Calculated properties

Formula & Symmetry & Functional & Formation energy [eV/atom] \\
\hline
YFe2GeP & I4mm & r²SCAN & -0.65 \\
Cu2Br3 & Cc & r2SCAN+rVV10 & -0.39 \\
RbRhSeS & R3m & r²SCAN & -0.87 \\
NaHoPd6O8 & Pm-3 & r²SCAN & -1.28 \\
TaNb14Ir & Cmmm & r²SCAN & -0.11 \\
Sr3RhSb3 & C2/m & r2SCAN+rVV10 & -0.98 \\
Tb3SbO7 & Cmcm & r²SCAN & -3.25 \\
Sc2Ga2Al & P4/mbm & r²SCAN & -0.66 \\